According to SevenNet-0+D3(BJ) (machine-learned potential), Be2ZnCd3S6 (space group P1) has a Voigt–Reuss–Hill shear modulus of 25.43 GPa, a VRH Young's modulus of 68.02 GPa, a VRH Poisson's ratio of 0.337, a longitudinal sound velocity vl (polycrystalline) of 4.925 km/s, a S-wave velocity of the polycrystalline material of 2.441 km/s and a Debye temperature (elastic) of 301.1 K.

At the PBE+D3(BJ) level, Ga3P2As (space group Imm2) shows a Voigt–Reuss–Hill shear modulus of 50.18 GPa, a VRH Young's modulus of 124.1 GPa, a VRH Poisson's ratio of 0.237, a Vickers hardness predicted by an empirical model of 7.577 GPa and a longitudinal sound velocity vl (polycrystalline) of 5.674 km/s.

According to GFN1-xTB (tight binding), ordered Si0.5Ge0.5 (space group I2_12_12_1) has a Voigt–Reuss–Hill shear modulus of 39.95 GPa, a VRH Young's modulus of 102.3 GPa, a VRH Poisson's ratio of 0.280, a Vickers hardness predicted by an empirical model of 6.032 GPa, a longitudinal sound velocity vl (polycrystalline) of 6.011 km/s and a S-wave velocity of the polycrystalline material of 3.322 km/s.

According to PBE+D3(BJ), InGaS2 (space group R3m) (on the lattice of InGaSe2) has a Voigt–Reuss–Hill shear modulus of 11.60 GPa, a VRH Young's modulus of 26.07 GPa, an elastic stiffness constant C11 of 60.96 GPa, an elastic stiffness constant C12 of 10.71 GPa and an elastic stiffness constant C13 of 1.02 GPa.